Calculations on O vacancy in the vicinity of the a-In3GaZn2O8/a-Al2O3 interface (2.6 Å deep in the a-In3GaZn2O8 layer measured from interface 1, bonded to 3 In and 1 Zn) with HISS (remark: one site in one model; the glass itself may hold the carrier; the defect moves or rebonds away from this site; a lower structure may be missing; the same calculation in HSE06 missed its lab check) yield a transition level above valence band of amorphous In3GaZn2O8 (+2/0) of 2.68 eV. With TASK, we obtain for O vacancy in the vicinity of the a-In3GaZn2O8/a-HfO2 interface (6.4 Å deep in a-In3GaZn2O8, measured from interface 1) (remark: one site in one model; one charge is only metastable; the glass itself may hold the carrier; a lower structure may be missing; the same calculation in HSE06 missed its lab check) a transition level above valence band of amorphous In3GaZn2O8 (+2/+1) of 2.71 eV.